DFT results

DFT-r2SCAN run on BaSr2V3O9 (space group #164) (remark: doubtful: the cell and its end members may not have kept one structure) finished: BaVO3–SrVO3 mixing energy (Pm-3m endmembers as reference) = 12.61 meV/atom